Simulation summary

With HSE06 on r2SCAN geometries, we obtain for a Ga atom (bonded to 6 O; 4.00 Å from the defect) at an O vacancy (charge +2; the missing O was bonded to 2 In, 1 Ga and 1 Zn; nearest metals In at 2.0 Å, Zn at 2.1 Å, Ga at 2.3 Å, In at 2.8 Å and In at 2.8 Å) in a-InGaZnO4 cooled at a rate of 3 × 10¹² K/s (remark: such values missed their lab check; a learned potential made the glass; includes a lasting rearrangement of the glass) a C_Q(⁷¹Ga) of -14.4 MHz.

Calculations on Ag at the coincidence-lattice interface between Cu(111) and Si-terminated 3C-SiC(111) (one solute atom per 0.72 nm², matched at 13:9 surface cells, rotated by 13.9°, SiC strained by -1.4% and -1.4%) with r²SCAN (remark: not checked against measurements; an idealized interface, with no sites tried inside the SiC; the conductor would break within itself first; includes a transfer of charge that parted faces wouldn't have) yield a fracture-surface segregation energy of a solute from a substitutional site in bulk Cu to the SiC fracture surface, negative if bound of -0.46 eV.

Calculations on the FCC Cu(111)/HCP Ru(0001) heterointerface containing oxygen at an areal density of 14.9 atoms/nm² (listed from the bottom up, matched at 13:12 surface cells, strained by up to 1.4%, each crystal's close-packed rows turned from the last one's by 16°) with r²SCAN (remark: this method missed its lab check; an idealized interface) yield a separation energy per unit area at the weakest plane of 0.93 J m⁻².

With r2SCAN+rVV10, we obtain for AlEt2Cl adsorbed on α-cristobalite SiO2(101) with 4.9 single silanols per nm² (coverage 0.61 per nm², intact) a shortest Al-O bond length between adsorbate and surface of 1.94 Å, a min. d(H···Cl), H-bond with surface O-H as the donor of 2.24 Å, a largest-magnitude change in Al-Cl bond length on adsorption (signed) of 0.104 Å and a largest-magnitude change in Al-C bond length on adsorption (signed) of 0.018 Å.

With transition-state theory on ωB97M-V//r2SCAN+rVV10 with a CCSD(T) cluster correction, we obtain for the reaction Si2H5* → SiH* + SiH4(g) (elimination from an adsorbed fragment; the group's SiH3 leaves with one of its own H atoms) at the two atoms of one dimer (Ge-Si2H5 and Ge-H) on otherwise hydrogen-terminated Ge(001) 2x1 surface (2.56 nm² cell) (remark: not checked against measurements; the products lie above the transition state) a log10(k/s⁻¹) from the start of the reaction path at 300 °C of -2.8, a log10(k/s⁻¹) from the start of the reaction path at 400 °C of -0.4 and a log10(k/s⁻¹) from the start of the reaction path at 500 °C of 1.4.

Calculations on the gas-phase dissociative electron attachment e⁻ + Mn(MeCp)(CO)2 → Mn(CO)2 + MeCp⁻ with ωB97M-V//ωB97X-D3(BJ) (remark: not checked against measurements; a ground state's spin is unsure) yield a thermodynamic threshold (T = 0 K) of 2.11 eV.

Calculations on the reaction CH3* + H* → CH4(g) (recombinative desorption) at two bonded surface atoms (Ge-CH3 and Sn-H) on otherwise H-covered Ge(110) (1.36 nm² cell) with RPBE//r2SCAN+rVV10 (remark: r2SCAN+rVV10 missed its lab check on barriers; a higher saddle may lie on the way; the surface rearranged as it relaxed) yield an activation energy barrier (Ea) of 1.91 eV and an activation energy of the reverse reaction starting from the adsorbed products of 2.01 eV.

With r²SCAN, we obtain for diffusion of interstitial Au in zincblende SiGe (F-43m, no. 216) (an ordered alloy, path: the lowest for long-range travel, charge +1) (remark: not checked against measurements) a migration energy ΔEm of 0.42 eV.

Calculations on the gas-phase reaction SiH2Cl2 → SiHCl + HCl with transition-state theory on CCSD(T)//PBE0-D3(BJ) (remark: not checked against measurements) yield a lg(k∞/s⁻¹) at T = 200 °C of -19.0, a lg(k∞/s⁻¹) at T = 300 °C of -13.1 and a lg(k∞/s⁻¹) at T = 400 °C of -9.0.

With PBEsol (partly with r2SCAN force constants) + T-matrix and Boltzmann transport, we obtain for an Ir substitutional on Si (Ir_{Si}) in 3C-SiC (F-43m, no. 216) (charge +1, no free-carrier scattering, 1e20 defects/cm³) (remark: the same calculation in r2SCAN missed its lab check on dopants that give free carriers; the defect's scattering is probably a little low; from a small supercell, whose images affect the defect strongly) an average phonon-defect scattering rate at 2 THz due to force-constant changes only of 0.037 ns⁻¹, an average phonon-defect scattering rate at 3 THz due to force-constant changes only of 0.22 ns⁻¹, an average phonon-defect scattering rate at 4 THz due to force-constant changes only of 0.85 ns⁻¹, an average phonon-defect scattering rate at 6 THz due to force-constant changes only of 10 ns⁻¹, an average phonon-defect scattering rate at 8 THz due to force-constant changes only of 110 ns⁻¹ and an average phonon-defect scattering rate at 12 THz due to force-constant changes only of 51 ns⁻¹.

Calculations on the isolated neutral As–In diatomic system (lowest electronic state found, head-on collision, by centre-of-mass energy) with scalar-relativistic r2SCAN (remark: not checked against measurements) yield a classical turning point at 1000 eV of 0.650 Å and a classical turning point at 3000 eV of 0.4643 Å.

With PBE0-D3(BJ)/SMD//B3LYP-D4, we obtain for Si-N bond breaking in silicon nitride (modeled by the cluster Si(OH)3-NH2) by H2O with assistance from 1,2-ethanediamine in aqueous solution (3 further explicit waters, etchant at 1 mol/L, associative path) (remark: this method missed its lab check) a free energy of the pre-reaction complex with respect to the isolated reactants at 25 °C of -2.6 kJ mol⁻¹, a Gibbs free energy of the first transition state (Si-O bond formation and H transfer) relative to the separated reactants at 25 °C of 39.3 kJ mol⁻¹, a free energy of intermediate 1 (adduct) at 25 °C with respect to the separated reactants of 6.4 kJ mol⁻¹, a G(INT2, adduct) − G(separated reactants) at 25 °C of -11.1 kJ mol⁻¹, a G_rel of the 3rd TS (Si-N bond-breaking step, T = 25 °C, zero at isolated reactants) of 6.0 kJ mol⁻¹ and a product-complex free energy at 25 °C, referenced to the free reactants of -45.8 kJ mol⁻¹.

With B2GP-PLYP-D3(BJ)//ωB97X-D3(BJ), we obtain for the gas-phase dissociative electron attachment e⁻ + phenol → Ph + OH⁻ (remark: not checked against measurements) a thermodynamic threshold (T = 0 K) of 2.97 eV.

Calculations on SiCH3 on the Si-terminated (021) facet of TiSi2 in the C49 structure (axis convention a < c < b) with RPBE//rev-vdW-DF2 (remark: the same calculation in rev-vdW-DF2 missed its lab check) yield a ΔEf (vs. CH4(g), SiH4(g), H2(g)) of -0.03 eV.

With r2SCAN + Boltzmann transport with a constant mean free path, we obtain for Sc5Sn3 (P63/mcm) (r2SCAN structure) (remark: this method missed its lab check) an apparent charge-carrier density from the modulus of the mean Hall constant at 295 K of 1.23 ×10²² cm⁻³ and a Hall mobility per nanometre of carrier mean free path (T = 295 K) of 1.38 cm²/(V s).

With scalar-relativistic CCSD(T), we obtain for an isolated pair of neutral Ca and Sb atoms (lowest electronic state found, head-on collision, by centre-of-mass energy) (remark: not checked against measurements) a classical turning point at 1 eV of 2.299 Å, a classical turning point at 3 eV of 2.103 Å, a classical turning point at 10 eV of 1.777 Å, a classical turning point at 30 eV of 1.469 Å, a classical turning point at 100 eV of 1.147 Å and a classical turning point at 300 eV of 0.857 Å.

With PBE0-D3(BJ)/SMD//B3LYP-D4, we obtain for aqueous Si-N acid hydrolysis of Si(NH2)3-NHSi(OH)3 (SiN cluster model) with H3O⁺ (3 further explicit waters, etchant at 1 mol/L, associative path) (remark: this method missed its lab check; probably overstates the barrier, as another protonated group would leave first; ωB97M-V's Si-N barriers are far below those from measured etch rates) a maximum Gibbs energy rise from the reactants or any minimum to a later transition state at 25 °C of 62.2 kJ mol⁻¹ and a per-bond log10 TST rate (rate in s⁻¹) for 1 M etchant at T = 25 °C of 1.9.

Calculations on Al(CH3CH(CH2)CH3)3Cl* → Al(CH3CH(CH2)CH3)2Cl* + CH3CH(CH2)CH3* on the Al/Ni-terminated NiAl(110) surface with rev-vdW-DF2 (remark: this method puts whole depositions too far uphill) yield an energy change of the surface reaction, each species adsorbed on its own of -0.55 eV.

Calculations on the aqueous cleavage of the Si-O bond of Si(OH)3-OH by H2PO4⁻ (3 further explicit waters, etchant at 1 mol/L, an alternative to the lowest path found, associative path) with PBE0-D3(BJ)/SMD//B3LYP-D4 (remark: this method missed its lab check) yield a maximum Gibbs energy rise from the reactants or any minimum to a later transition state at 25 °C of 54.2 kJ mol⁻¹.

With r2SCAN on r2SCAN+rVV10 geometries, we obtain for an S atom (bonded to H and C, and to Al of the surface) of intact adsorbed EtSH on bare, unpassivated (0001) surface of the α polymorph of Al2O3 (coverage 0.73 per nm²) a Bader atomic charge q(S) in the electronic ground state of -0.17 e, a net Bader charge of the core-ionized sulfur atom, core-hole charge included of -0.13 e and an extra electrons in the adsorbate's Bader volumes with the core hole relative to the ground state (overestimate of charge transfer) of 0.13.

Calculations on 1T-HfTe2 (r2SCAN structure) with GGA-PBEsol (remark: without dispersion, so weakly bound layers or chains may lie too far apart; it has a gap, or nearly one, in some functional, so may be no metal; the lattice has imaginary phonons at 295 K in one or more functionals) yield a (ρ₀λ)_a, constant mean free path of 53.3 ×10⁻¹⁶ Ω m², a ρλ along the c axis at constant λ of 377 ×10⁻¹⁶ Ω m² and a ratio λ/⟨σ⟩ of mean free path to direction-averaged conductivity (constant λ) of 74.7 ×10⁻¹⁶ Ω m².

With LAK, we obtain for Y3Os8B6 (Fmmm, no. 69) (r2SCAN structure, axes a < b < c) a ballistic conductance per unit area across the (111) plane of 0.471 ×10¹⁵ S/m².

Calculations on wurtzite ZnO containing 25 at.% magnesium relative to total cations (stress-free, one quasi-random Zn36Mg12O48 cell) with r2SCAN+rVV10 yield a mean in-plane Born effective charge of Zn (plane normal to c) of 2.03 e, a mean BEC of Zn along c of 2.08 e, a mean in-plane Born effective charge of Mg (plane normal to c) of 1.90 e, a mean BEC of Mg along c of 1.96 e, a mean in-plane Born effective charge of O (plane normal to c) of -2.00 e and a mean BEC of O along c of -2.05 e.

With harmonic transition-state theory on r2SCAN+rVV10//rev-vdW-DF2, we obtain for the reaction CH3C(CH2)N* → CH3CCH2* + N* on N-terminated ε-TaN(10-11) (remark: the same calculation in rev-vdW-DF2 missed its lab check on barriers) a 200 °C forward rate constant, log10(k/s⁻¹) of -5.1, a 300 °C forward rate constant, log10(k/s⁻¹) of -1.9, a 400 °C forward rate constant, log10(k/s⁻¹) of 0.4 and a log10 kb (s⁻¹ per site, unit coverages) at 300 °C of -4.1.